Calculated properties

1. SrAg2GaS4 (I-42m), (100) surface, 6.7 Å film: HISS calculated band gap 0.00 eV
2. B2 Ir2 Y1 (Fddd): HSE06 calculated band gap 0.00 eV
3. Ag1 Cr1 S4 Ti1 (P2), neutral sulfur vacancy defect (next to 2 Ag, 1 Cr and 2 Ti), relative to the pure elements, supercell of 28 atoms: PET-OMat-S (machine-learned potential) formation energy 1.69 eV
4. Ag1 In4 Mg5(110) surface (P4/mmm), slab thickness = 4.6 Å: r²SCAN+SOC (remark: doubtful) work function 3.89 eV
5. Rh3In3Ga (R-3m): r2SCAN formation energy -0.47 eV per atom
6. Ge1 H1 In1 Sr1 (P3m1): r2SCAN shear modulus (Hill average) 33.70 GPa, Young's modulus (Hill average) 81.00 GPa, elastic constant C11 118.4 GPa, elastic constant C12 34.43 GPa, elastic constant C13 19.49 GPa, elastic constant C33 56.00 GPa
7. 211 MAX phase Ti2AlC, silver replacing aluminum, 1/8 substitution: PBEsol density of states within about 0.4 eV of the Fermi level 0.494 states/eV per atom
8. Pd2NiTe6 (P-31m): TM density of states within about 0.4 eV of the Fermi level 0.495 states/eV per atom
9. N1 O1 Zr3 (R-3), neutral zirconium self-interstitial, relative to the pure elements, supercell of 30 atoms: HSE06 (remark: doubtful: it includes the strain energy of another functional's geometry) formation energy 5.26 eV
10. WPt5 (Cmmm), (010) surface, 5.9 Å film: HSE06 calculated band gap 0.00 eV
11. In2 Rh2 Sn1(101) surface (P4/mbm), slab thickness = 11.4 Å: LDA work function 4.51 eV
12. Cs2 In9 Rb1 (I-4m2): LDA density of states within about 0.4 eV of the Fermi level 0.157 states/eV per atom